Relaxed structures from a DFT study of RuF5 adsorbed on Al-terminated RuAl(100) precovered with 5.6 CH3 per nm²

They can include metastable forms and reference structures, such as a clean host or a free molecule. Learned potentials proposed many of the starting structures, and made any amorphous part.

A slab (Al48C6F5H18Ru37), relaxed in rev-vdW-DF2 with the first 48 atoms held:
114
Lattice="10.7907 0 0 -4.1503 9.9606 0 0 0 25" pbc="T T F"
Al 0 0 6
Al 4.15 0.83 6
Al 8.3 1.66 6
Al 1.66 2.49 6
Al 5.81 3.32 6
Al -0.83 4.15 6
Al 3.32 4.98 6
Al 7.471 5.81 6
Al 0.83 6.64 6
Al 4.98 7.471 6
Al -1.66 8.3 6
Al 2.49 9.131 6
Ru 2.075 0.415 7.496
Ru 6.225 1.245 7.496
Ru -0.415 2.075 7.496
Ru 3.735 2.905 7.496
Ru 7.886 3.735 7.496
Ru 1.245 4.565 7.496
Ru 5.395 5.395 7.496
Ru -1.245 6.225 7.496
Ru 2.905 7.056 7.496
Ru 7.055 7.886 7.496
Ru 0.415 8.716 7.496
Ru 4.565 9.546 7.496
Al 0 0 8.993
Al 4.15 0.83 8.993
Al 8.3 1.66 8.993
Al 1.66 2.49 8.993
Al 5.81 3.32 8.993
Al -0.83 4.15 8.993
Al 3.32 4.98 8.993
Al 7.471 5.81 8.993
Al 0.83 6.64 8.993
Al 4.98 7.471 8.993
Al -1.66 8.3 8.993
Al 2.49 9.131 8.993
Ru 2.075 0.415 10.489
Ru 6.225 1.245 10.489
Ru -0.415 2.075 10.489
Ru 3.735 2.905 10.489
Ru 7.886 3.735 10.489
Ru 1.245 4.565 10.489
Ru 5.395 5.395 10.489
Ru -1.245 6.225 10.489
Ru 2.905 7.056 10.489
Ru 7.055 7.886 10.489
Ru 0.415 8.716 10.489
Ru 4.565 9.546 10.489
Al 0.022 0.012 12.001
Al 4.159 0.812 11.979
Al 8.323 1.675 11.975
Al 1.621 2.485 11.992
Al 5.804 3.338 11.963
Al -0.802 4.153 12.005
Al 3.331 4.96 11.982
Al 7.481 5.823 11.994
Al 0.819 6.639 12.006
Al 4.977 7.487 11.979
Al -1.684 8.29 12.005
Al 2.473 9.106 11.97
Ru 2.122 0.408 13.521
Ru 6.232 1.247 13.469
Ru 3.704 2.862 13.476
Ru 7.902 3.759 13.477
Ru 1.293 4.591 13.532
Ru 5.39 5.465 13.502
Ru 2.917 6.988 13.51
Ru 7.026 7.856 13.546
Ru 0.362 8.701 13.525
Ru 4.572 9.557 13.462
Ru -0.429 2.078 13.574
Ru -1.251 6.246 13.555
Al 5.79 3.356 14.701
Al 2.478 9.095 14.711
Al 8.252 1.671 14.906
Al 1.661 2.485 14.922
Al -0.803 4.2 14.923
Al -4.123 9.934 14.9
Al 4.213 0.825 15.076
Al 3.397 4.904 15.076
Al 7.452 5.784 15.093
Al 0.849 6.652 15.093
Al 4.926 7.535 15.085
Al -1.705 8.297 15.111
Ru -0.494 2.08 16.612
F 10.676 0.05 16.662
F 8.221 1.701 16.68
F 1.558 2.412 16.692
F -0.805 4.133 16.694
C 4.57 0.915 17.034
C 3.8 4.516 16.998
C 7.33 5.425 17.048
C 4.533 7.937 17.005
H 4.569 3.723 17.083
C 1.012 6.661 17.075
C -1.9 8.453 17.085
H 4.275 9.004 17.119
H 7.197 4.345 17.237
H 5.471 1.515 17.253
H 1.861 6.05 17.409
H 3.685 7.35 17.382
H -2.866 8.039 17.404
H -1.891 9.508 17.392
H 0.601 9.871 17.448
H 2.92 4.127 17.533
H 6.486 5.95 17.518
H 0.115 6.237 17.549
H 1.159 7.677 17.476
H 3.732 1.352 17.598
H 4.19 5.38 17.55
H 8.249 5.717 17.576
H -1.11 7.931 17.637
H 5.389 7.77 17.678
F -0.501 2.066 18.52

A slab (Al48C6F5H18Ru37), relaxed in rev-vdW-DF2 with the first 48 atoms held:
114
Lattice="10.7907 0 0 -4.1503 9.9606 0 0 0 25" pbc="T T F"
Al 0 0 6
Al 4.15 0.83 6
Al 8.3 1.66 6
Al 1.66 2.49 6
Al 5.81 3.32 6
Al -0.83 4.15 6
Al 3.32 4.98 6
Al 7.471 5.81 6
Al 0.83 6.64 6
Al 4.98 7.471 6
Al -1.66 8.3 6
Al 2.49 9.131 6
Ru 2.075 0.415 7.496
Ru 6.225 1.245 7.496
Ru -0.415 2.075 7.496
Ru 3.735 2.905 7.496
Ru 7.886 3.735 7.496
Ru 1.245 4.565 7.496
Ru 5.395 5.395 7.496
Ru -1.245 6.225 7.496
Ru 2.905 7.056 7.496
Ru 7.055 7.886 7.496
Ru 0.415 8.716 7.496
Ru 4.565 9.546 7.496
Al 0 0 8.993
Al 4.15 0.83 8.993
Al 8.3 1.66 8.993
Al 1.66 2.49 8.993
Al 5.81 3.32 8.993
Al -0.83 4.15 8.993
Al 3.32 4.98 8.993
Al 7.471 5.81 8.993
Al 0.83 6.64 8.993
Al 4.98 7.471 8.993
Al -1.66 8.3 8.993
Al 2.49 9.131 8.993
Ru 2.075 0.415 10.489
Ru 6.225 1.245 10.489
Ru -0.415 2.075 10.489
Ru 3.735 2.905 10.489
Ru 7.886 3.735 10.489
Ru 1.245 4.565 10.489
Ru 5.395 5.395 10.489
Ru -1.245 6.225 10.489
Ru 2.905 7.056 10.489
Ru 7.055 7.886 10.489
Ru 0.415 8.716 10.489
Ru 4.565 9.546 10.489
Al 4.175 0.824 12.011
Al 8.291 1.643 11.982
Al 1.659 2.5 11.984
Al 5.783 3.317 12.001
Al -0.823 4.169 11.96
Al 3.357 4.982 11.995
Al 7.456 5.788 11.974
Al 0.825 6.657 11.994
Al 4.967 7.451 11.996
Al -1.643 8.333 11.991
Al 2.472 9.126 12.009
Al -4.148 9.956 11.964
Ru 2.111 0.458 13.513
Ru 6.248 1.221 13.546
Ru -0.421 2.077 13.462
Ru 3.696 2.877 13.534
Ru 7.875 3.698 13.468
Ru 1.282 4.589 13.492
Ru -1.256 6.285 13.488
Ru 2.874 7.056 13.522
Ru 7.072 7.862 13.453
Ru 4.536 9.547 13.517
Ru 5.414 5.395 13.572
Ru 0.404 8.708 13.573
Al -0.825 4.176 14.699
Al -4.139 9.953 14.715
Al 5.797 3.276 14.911
Al 3.33 4.98 14.93
Al 7.538 5.771 14.899
Al 4.988 7.501 14.907
Al 4.184 0.826 15.104
Al 8.327 1.668 15.073
Al 1.599 2.519 15.074
Al 0.773 6.622 15.091
Al -1.706 8.358 15.073
Al 2.483 9.098 15.109
Ru 5.524 5.413 16.608
F 5.827 3.371 16.681
F 3.463 5.082 16.696
F 7.601 5.66 16.67
F 5.241 7.484 16.662
C 8.506 1.886 17.042
C 1.258 2.684 17.03
C 0.519 6.341 17.048
C -2.259 8.53 16.987
C 4.238 0.918 17.091
C 2.733 8.832 17.068
H 0.342 3.27 17.226
H -3.248 8.081 17.157
H 8.743 2.933 17.299
H -0.432 5.817 17.251
H 2.835 7.763 17.301
H -2.314 9.594 17.267
H 5.229 1.25 17.427
H 3.655 9.321 17.412
H 9.303 1.253 17.466
H 3.51 1.641 17.482
H 1.112 1.71 17.525
H 2.078 3.205 17.548
H 1.334 5.748 17.486
H 7.571 1.644 17.569
H 0.478 7.295 17.595
H -0.12 9.906 17.555
H -1.568 8.044 17.692
H 1.899 9.226 17.66
F 5.55 5.423 18.517

A slab (Al48C6F5H18Ru37), relaxed in rev-vdW-DF2 with the first 48 atoms held:
114
Lattice="10.7907 0 0 -4.1503 9.9606 0 0 0 25" pbc="T T F"
Al 0 0 6
Al 4.15 0.83 6
Al 8.3 1.66 6
Al 1.66 2.49 6
Al 5.81 3.32 6
Al -0.83 4.15 6
Al 3.32 4.98 6
Al 7.471 5.81 6
Al 0.83 6.64 6
Al 4.98 7.471 6
Al -1.66 8.3 6
Al 2.49 9.131 6
Ru 2.075 0.415 7.496
Ru 6.225 1.245 7.496
Ru -0.415 2.075 7.496
Ru 3.735 2.905 7.496
Ru 7.886 3.735 7.496
Ru 1.245 4.565 7.496
Ru 5.395 5.395 7.496
Ru -1.245 6.225 7.496
Ru 2.905 7.056 7.496
Ru 7.055 7.886 7.496
Ru 0.415 8.716 7.496
Ru 4.565 9.546 7.496
Al 0 0 8.993
Al 4.15 0.83 8.993
Al 8.3 1.66 8.993
Al 1.66 2.49 8.993
Al 5.81 3.32 8.993
Al -0.83 4.15 8.993
Al 3.32 4.98 8.993
Al 7.471 5.81 8.993
Al 0.83 6.64 8.993
Al 4.98 7.471 8.993
Al -1.66 8.3 8.993
Al 2.49 9.131 8.993
Ru 2.075 0.415 10.489
Ru 6.225 1.245 10.489
Ru -0.415 2.075 10.489
Ru 3.735 2.905 10.489
Ru 7.886 3.735 10.489
Ru 1.245 4.565 10.489
Ru 5.395 5.395 10.489
Ru -1.245 6.225 10.489
Ru 2.905 7.056 10.489
Ru 7.055 7.886 10.489
Ru 0.415 8.716 10.489
Ru 4.565 9.546 10.489
Al 4.147 0.847 11.979
Al 8.276 1.649 12.005
Al 1.643 2.466 11.97
Al 5.832 3.333 12.001
Al -0.822 4.132 11.979
Al 3.343 4.996 11.975
Al 7.431 5.805 11.992
Al 0.823 6.659 11.963
Al 5.008 7.474 12.005
Al -1.649 8.28 11.982
Al 2.501 9.143 11.994
Al 6.63 9.959 12.006
Ru 2.087 0.347 13.51
Ru 6.196 1.215 13.546
Ru -0.468 2.06 13.525
Ru 3.741 2.917 13.462
Ru 7.932 3.728 13.521
Ru 1.252 4.567 13.468
Ru -1.276 6.182 13.476
Ru 2.921 7.079 13.477
Ru 7.104 7.911 13.533
Ru 0.41 8.786 13.501
Ru 5.381 5.397 13.573
Ru 4.559 9.567 13.555
Al 1.648 2.455 14.711
Al 0.81 6.676 14.701
Al 5.837 3.293 14.9
Al 3.272 4.991 14.906
Al 7.471 5.806 14.923
Al 5.008 7.52 14.923
Al 0.018 0.011 15.093
Al 4.095 0.895 15.085
Al 8.256 1.657 15.111
Al -0.767 4.145 15.076
Al -1.584 8.223 15.076
Al 2.472 9.104 15.093
Ru 5.316 5.399 16.611
F 5.694 3.369 16.662
F 3.24 5.021 16.68
F 7.369 5.732 16.692
F 5.007 7.453 16.694
C 3.702 1.295 17.006
C -0.409 4.234 17.034
C -1.177 7.837 16.998
C 2.352 8.745 17.048
C 0.181 0.017 17.075
C 8.062 1.816 17.085
H 3.45 2.363 17.12
H -0.405 7.047 17.081
H 2.221 7.665 17.238
H 0.493 4.833 17.252
H 2.85 0.711 17.38
H 7.1 1.395 17.407
H 8.064 2.872 17.389
H -0.227 3.228 17.446
H -3.126 9.358 17.409
H 0.338 1.031 17.477
H -2.054 7.444 17.534
H 1.507 9.268 17.519
H 5.921 9.561 17.548
H 8.857 1.301 17.637
H -1.247 4.668 17.6
H -0.789 8.701 17.55
H 3.271 9.039 17.575
H 4.556 1.123 17.68
F 5.308 5.385 18.52

A slab (Al48C6H18Ru36), relaxed in rev-vdW-DF2 with the first 48 atoms held:
108
Lattice="10.7907 0 0 -4.1503 9.9606 0 0 0 25" pbc="T T F"
Al 0 0 6
Al 4.15 0.83 6
Al 8.3 1.66 6
Al 1.66 2.49 6
Al 5.81 3.32 6
Al -0.83 4.15 6
Al 3.32 4.98 6
Al 7.471 5.81 6
Al 0.83 6.64 6
Al 4.98 7.471 6
Al -1.66 8.3 6
Al 2.49 9.131 6
Ru 2.075 0.415 7.496
Ru 6.225 1.245 7.496
Ru -0.415 2.075 7.496
Ru 3.735 2.905 7.496
Ru 7.886 3.735 7.496
Ru 1.245 4.565 7.496
Ru 5.395 5.395 7.496
Ru -1.245 6.225 7.496
Ru 2.905 7.056 7.496
Ru 7.055 7.886 7.496
Ru 0.415 8.716 7.496
Ru 4.565 9.546 7.496
Al 0 0 8.993
Al 4.15 0.83 8.993
Al 8.3 1.66 8.993
Al 1.66 2.49 8.993
Al 5.81 3.32 8.993
Al -0.83 4.15 8.993
Al 3.32 4.98 8.993
Al 7.471 5.81 8.993
Al 0.83 6.64 8.993
Al 4.98 7.471 8.993
Al -1.66 8.3 8.993
Al 2.49 9.131 8.993
Ru 2.075 0.415 10.489
Ru 6.225 1.245 10.489
Ru -0.415 2.075 10.489
Ru 3.735 2.905 10.489
Ru 7.886 3.735 10.489
Ru 1.245 4.565 10.489
Ru 5.395 5.395 10.489
Ru -1.245 6.225 10.489
Ru 2.905 7.056 10.489
Ru 7.055 7.886 10.489
Ru 0.415 8.716 10.489
Ru 4.565 9.546 10.489
Al 4.157 0.813 11.985
Al 8.298 1.655 11.956
Al 1.651 2.499 11.967
Al 5.808 3.341 11.964
Al -0.81 4.177 11.977
Al 3.337 4.978 11.992
Al 7.479 5.806 11.991
Al 0.828 6.654 12.011
Al 4.968 7.476 11.992
Al -1.678 8.303 11.997
Al 2.47 9.098 11.985
Al -4.135 9.943 11.974
Ru 2.121 0.415 13.515
Ru 6.208 1.236 13.487
Ru -0.422 2.074 13.5
Ru 3.734 2.894 13.482
Ru 7.898 3.745 13.482
Ru 1.289 4.615 13.54
Ru 5.398 5.463 13.548
Ru 7.045 7.817 13.547
Ru 4.563 9.531 13.498
Ru -1.258 6.285 13.558
Ru 2.913 6.988 13.566
Ru 0.351 8.701 13.568
Al 5.804 3.346 14.715
Al -0.807 4.186 14.745
Al 2.463 9.093 14.738
Al -4.124 9.934 14.73
Al 8.276 1.655 14.755
Al 1.665 2.498 14.75
Al 4.183 0.85 15.079
Al 3.379 4.922 15.108
Al 7.481 5.751 15.101
Al 0.819 6.658 15.121
Al 4.958 7.514 15.11
Al -1.735 8.34 15.116
C 4.44 1.03 17.057
C 3.511 4.641 17.085
C 7.537 5.33 17.064
C 0.731 6.548 17.112
C 4.869 7.846 17.084
C -2.059 8.624 17.076
H 7.133 4.317 17.246
H -2.67 9.536 17.221
H 5.121 1.868 17.288
H 2.834 3.835 17.422
H 4.531 4.336 17.378
H -2.216 5.326 17.445
H 3.876 8.242 17.366
H 5.613 8.599 17.397
H 4.896 0.121 17.487
H 0.973 5.531 17.459
H -0.276 6.791 17.481
H -2.612 7.793 17.535
H 3.507 1.215 17.611
H 1.436 7.233 17.616
H 3.265 5.539 17.668
H 6.963 6.022 17.697
H 5.038 6.949 17.697
H -1.14 8.777 17.657
